Simulation summary

low-cristobalite SiO2(101) (single-silanol coverage: 4.9 nm⁻²), band of the bend of OH bonded to Si (mixed with the motion of the slab's own bonds; the higher in wavenumber of 2 such; one mode per cell) at the reacting site before the step O-H* + Si(nPr)Cl3 → O-Si(nPr)Cl2* + HCl, slab model with a cell area of 1.6 nm²
functional: rev-vdW-DF2
remark: such values missed their lab check in r2SCAN+rVV10
harmonic wavenumber: 975 cm-1

Si(110) with adsorbed H covering the rest of the surface, band of the bend of SiH bonded to three Si (4 modes per cell) at the reacting site before the step AsH3(g) → AsH2* + H* (at two bonded surface atoms (bare Si and bare Si)), slab model with a cell area of 1.3 nm²
functional: rev-vdW-DF2
harmonic wavenumber (intensity-weighted mean): 603 cm-1

HfO2 (space group Pca21), interstitial H, charge -1, C1 symmetry, local vibrational mode: the 3rd highest of 3
functional: PBEsol at r2SCAN's lattice
harmonic wavenumber (96-site cell, one k-point): 1063 cm-1

beta-silicon nitride, pair made of interstitial O and C replacing N, charge +1, Cs symmetry, local vibrational mode: the 2nd highest of 2, in a phonon gap
functional: RPBE at r2SCAN's lattice
remark: its lab check passed, but had no case like this
harmonic wavenumber: 794 cm-1

hydroxylated α-Al2O3(0001) surface with 15.3 bridging OH groups per nm², gain peak (mostly the symmetric C-H stretch of CH3 bonded to Si) in the infrared difference spectrum (after less before, reacting groups only, field normal to the surface, 20 cm-1 line width) of the step O-H* + SiMe3(NMe2) → O-SiMe3* + HNMe2, slab model with a cell area of 1.4 nm²
functional: r2SCAN+rVV10
remark: such values missed their lab check in r2SCAN+rVV10; the product may have lower forms
harmonic wavenumber: 3007 cm-1